With Stillinger-Weber (force field), we obtain for wurtzite CdSe (space group P63mc) (-1.5% uniaxial strain along [11-20]) a lowest optical phonon at the zone centre (negative if imaginary) of 73.54 cm⁻¹. Calculations on In3P2Sb (space group I-4m2) with LDA yield a lowest optical phonon at the zone centre (negative if imaginary) of 42.68 cm⁻¹. With CHGNet 0.3.0 (machine-learned potential), we obtain for L10 NiFe (space group P4/mmm) (+1% biaxial strain in the (001) plane) a lowest optical phonon at the zone centre (negative if imaginary) of 126.0 cm⁻¹. Calculations on In2GaSbN4 (space group Cm) with PET-OMat-S (machine-learned potential) yield a lowest optical phonon at the zone centre (negative if imaginary) of 49.28 cm⁻¹. With PET-MAD-S 1.6 (machine-learned potential), we obtain for InGa3As2Sb2 (space group P3m1) (+0.8% biaxial strain in the (0001) plane) a lowest optical phonon at the zone centre (negative if imaginary) of 34.32 cm⁻¹. Calculations on alpha-Zr2N2S (-1.2% biaxial strain in the (11-20) plane) with PBEsol yield a lowest optical phonon at the zone centre (negative if imaginary) of 163.5 cm⁻¹. With MACE-MPA-0 (machine-learned potential), we obtain for PtCoGeSi (space group P21/m) a lowest optical phonon at the zone centre (negative if imaginary) of 81.44 cm⁻¹. Calculations on Al2NP (space group P-4m2) (+0.8% biaxial strain in the (110) plane) with PBE yield a lowest optical phonon at the zone centre (negative if imaginary) of 208.5 cm⁻¹. With PBEsol, we obtain for chalcopyrite CuGaSe2 (space group I-42d) (at 4 GPa) a lowest optical phonon at the zone centre (negative if imaginary) of 54.51 cm⁻¹. With PBE, we obtain for Al4SbPAs2 (space group Pm) a lowest optical phonon at the zone centre (negative if imaginary) of 59.68 cm⁻¹. Calculations on InGaPSb (space group Pmm2) (-1.6% biaxial strain in the (001) plane) with PBE yield a lowest optical phonon at the zone centre (negative if imaginary) of 50.69 cm⁻¹. With PBEsol, we obtain for ZrGeO4 (space group P-4m2) a lowest optical phonon at the zone centre (negative if imaginary) of -79.22 cm⁻¹. With MACE-MPA-0 (machine-learned potential), we obtain for ScInSi2O7 (space group C2) a lowest optical phonon at the zone centre (negative if imaginary) of 124.2 cm⁻¹. With PET-OMat-S (machine-learned potential), we obtain for rock-salt SiC (+3.6% uniaxial strain along [111], other dimensions held) a lowest optical phonon at the zone centre (negative if imaginary) of 315.8 cm⁻¹. With PBE, we obtain for HfO2 (hafnium oxide) (space group P42/nmc) a lowest optical phonon at the zone centre (negative if imaginary) of -42.98 cm⁻¹. With PBE, we obtain for the Mg-Li compound MgLi3 (space group P63/mmc) a lowest optical phonon at the zone centre (negative if imaginary) of 65.79 cm⁻¹.